Calculated properties

DFT (PBE) predicts that a neutral Zn vacancy (site 1 of 3) in 9R-ZnS in R3m (24-atom cell) (remark: doubtful: the moment doesn't fit the electron count, so bands are partly filled on this k-mesh) has a total spin magnetic moment of the cell of 1.175 Bohr magnetons and a highest spin magnetic moment among all atomic sites of 0.157 Bohr magnetons.
DFT (PBE) gives a neutral missing Zn atom (VZn) (site 2 of 4) in ordered ZnS0.75Se0.25 in P3m1 (32-atom cell) (remark: doubtful) a total spin magnetic moment of the cell of 0.109 Bohr magnetons and a highest spin magnetic moment among all atomic sites of 0.028 Bohr magnetons.
DFT (PBEsol) gives a Si substitutional on Bi (SiBi) in a sheet of BiSbTe3 (12.5% Si) (remark: doubtful) a total spin magnetic moment of the cell of 0.424 Bohr magnetons and a highest spin magnetic moment among all atomic sites of 0.053 Bohr magnetons.
DFT (PBEsol) predicts that a neutral missing In atom (VIn) in ordered In0.5GaAl0.5O3 in R3 (40-atom cell) has a total spin magnetic moment of the cell of 2.999 Bohr magnetons and a highest spin magnetic moment among all atomic sites of 0.398 Bohr magnetons.
AM05 gives neutral interstitial H (H_{i}) in ordered Sn0.2Si0.8C in R3m (30-atom cell) (remark: doubtful) a total spin magnetic moment of the cell of 0.114 Bohr magnetons and a highest spin magnetic moment among all atomic sites of 0.011 Bohr magnetons.
DFT (PBE) predicts that a neutral missing Ga atom (VGa) in ordered Sc0.5Ga0.5N in R-3m (under +1% of biaxial strain in the (0001) plane ({111} on the underlying cubic axes), 28-atom cell) (remark: doubtful) has a total spin magnetic moment of the cell of 0.481 Bohr magnetons and a highest spin magnetic moment among all atomic sites of 0.049 Bohr magnetons.
PBE+D3(BJ) predicts that a neutral Se antisite on the W site (SeW) (next to 5 Se and 1 Te) in ordered W0.5Mo0.5Se1.75Te0.25 in Pm (24-atom cell) (remark: doubtful) has a total spin magnetic moment of the cell of 0.341 Bohr magnetons and a highest spin magnetic moment among all atomic sites of 0.121 Bohr magnetons.
r2SCAN meta-GGA predicts that a P substitutional on S (PS) (next to 2 In and 1 Sn) in In4SnS8 in R3m (1 in 16) has a total spin magnetic moment of the cell of 1 Bohr magnetons and a highest spin magnetic moment among all atomic sites of 0.302 Bohr magnetons.
HSE06 hybrid DFT gives a neutral Sb vacancy in In2AlGaAs3Sb in Pm (32-atom cell) (remark: doubtful) a total spin magnetic moment of the cell of 0.000 Bohr magnetons and a highest spin magnetic moment among all atomic sites of 0.000 Bohr magnetons.
DFT (PBEsol) predicts that a neutral missing Na atom (VNa) in Na2CaOF2 in P4/mmm (24-atom cell) (remark: doubtful) has a total spin magnetic moment of the cell of 1 Bohr magnetons.
DFT (PBE) predicts that a neutral Te vacancy in ReSTe in I-4m2 (24-atom cell) (remark: doubtful) has a total spin magnetic moment of the cell of 0.112 Bohr magnetons and a highest spin magnetic moment among all atomic sites of 0.064 Bohr magnetons.
DFT (PBEsol) gives Ta substituting for Hf in HfZr3O8 in P-4m2 (1 in 4) (remark: doubtful: the moment doesn't fit the electron count, so bands are partly filled on this k-mesh) a total spin magnetic moment of the cell of 0.779 Bohr magnetons and a highest spin magnetic moment among all atomic sites of 0.528 Bohr magnetons.